Crystal	Symmetry	measured	Method	Shear modulus [GPa]	Young's modulus [GPa]	Poisson ratio	Density [g/cm³]	Hydrostatic bulk modulus [GPa]	Universal anisotropy index
UP₂S₇	Fddd	-	r2SCAN+rVV10	11.3	27.9	0.24	3.39	15.8	1.6
CaSn₄	Cmcm	-	r²SCAN	14.8	40.2	0.36	6.22	46.3	0.61
BaRu4Sb12	Im-3	-	r²SCAN	57.0	144	0.26	8.07	99.9	0.25
Rh₃PdGe₄	Pm	-	r²SCAN	74.7	195	0.30	9.53	163	0.55
ZrNi₅P	P4/mmm	-	r²SCAN	62.8	170	0.35	7.96	190	0.21
NZP-type NaZr₂(AsO₄)₃	-	-	r²SCAN	41.1	106	0.29	3.66	78.7	0.29
CsSmGeSe₄	P2₁2₁2₁	density 5.134 g/cm³ (orthorhombic, calculated from X-ray cell)	r2SCAN+rVV10	11.7	30.0	0.29	5.15	22.8	1.6
La₂Co₄Ge₃P	P4mm	-	r²SCAN	64.3	161	0.25	7.54	108	0.49